First-principles data

According to DD-PBE0 on HSE06 geometries, the B_C defect in zinc-blende SiC (3C polytype, charge 0, spin 1/2, about C1 symmetry, nucleus: C with 4 Si at 1.89 to 1.91 Å, 3.04 Å from the atom with the most spin) has an A_iso(¹³C) of 12.1 MHz, an axial component b of the carbon-13 hyperfine tensor (A∥ = a + 2b) of 6.86 MHz and a local spin population from Voronoi analysis of 0.063 electrons.